Calculated properties

Within DFT (r2SCAN), triclinic Co4Pd5PtNi2 intermetallic in P1 (ordered, space group P1, 25% unlike pairs) is found to have a density of 11.34 g/cm³, a mean distance to the nearest neighbour of 2.520 Å, a lattice constant a of 5.340 Å, a lattice constant b of 5.344 Å and a lattice constant c of 6.893 Å.